Q: What does optB88-vdW give for vanadium substituting for Au in yuanjiangite (AuSn) (1 of 16 replaced) (remark: doubtful)?
A: The density of states within about 0.4 eV of the Fermi level is 0.412 states/eV per atom and the net spin moment of the cell is 3.159 μB.

Q: What does DFT-r2SCAN give for the (100) surface of InAl4N5 (I-4) (7.1 Å film)?
A: The surface energy is 3.55 J/m2.

Q: What does DFT-r2SCAN give for Y3CoTe(010) surface (P2_1/m) (7.8-Å-thick slab)?
A: The work function is 2.73 eV.

Q: What does PET-OMat-S (machine-learned potential) give for Ti4TaCo5 (P4/mmm)?
A: The elastic constant C44 is 66.23 GPa, the Poisson's ratio (Hill average) is 0.349, the longitudinal speed of sound in a polycrystal is 5.273 km/s, the transverse speed of sound in a polycrystal is 2.541 km/s and the elastic Debye temperature is 358.1 K.

Task: estimate the r2SCAN+D3(BJ) result for Ca2Mg3Ir (P63/mmc).
Answer: formation energy -0.23 eV/atom

Q: What does DFT-HSE06 give for BaSr4Zn (P4/mmm)?
A: The density of states within about 0.2 eV of the Fermi level is 1.094 states/eV per atom.

Task: estimate the DFT-HSE06 result for ThZrTiO6 (Cm).
Answer: formation energy -3.58 eV/atom

Task: estimate the optB88-vdW result for BaAu2SiS3Se (P1) (remark: doubtful: it includes the strain energy of another functional's geometry).
Answer: formation energy -0.92 eV/atom